Sr2BN2Cl (space group #62) by DFT-r2SCAN → mean electron mass 0.43 electron masses
Ra2ZnReO6 (space group #225) by DFT-r2SCAN → mean Bader basin volume (Ra) 23.4 Å³, mean Bader basin volume (Zn) 9.2 Å³, mean Bader basin volume (Re) 9.3 Å³, mean Bader basin volume (O) 12.3 Å³
CuAu5Ga2 (space group #55) by DFT-r2SCAN → field gradient Vzz (Cu) 2.17 ×10²¹ V/m², field gradient's asymmetry (Cu) 0.76, quadrupole coupling size (Cu) 11.5 MHz, highest NQR line (Cu) 6.30 MHz, field gradient Vzz (Ga) 8.71 ×10²¹ V/m², field gradient's asymmetry (Ga) 0.29
BaBAsS4 (space group #62) by r2SCAN+rVV10 → electron density of states mass 2.0 m_e, effective density of conduction states at 300 K 7.2e+19 per cm³, distance to the next conduction band 0.00 eV, hole mass 2.0 m_e, hole density of states mass 2.9 m_e, effective density of valence states at 300 K 1.2e+20 per cm³